Simulation summary

| formula | space group | theory | remark | E_f [eV per atom] |
|---|---|---|---|---|
| BiSe2 (bismuth diselenide) | P63/mmc | PBE | doubtful: it includes the strain energy of another functional's geometry | -0.07 |
| Cu2Fe2AsSb | P4mm | PBE | - | 0.00 |
| ordered Sn0.5Si0.5Se2 | I-4 | MACE-MPA-0 (machine-learned potential) | - | -0.39 |
| La2Ru3Fe3Si4 | P2/m | PBEsol | - | -0.58 |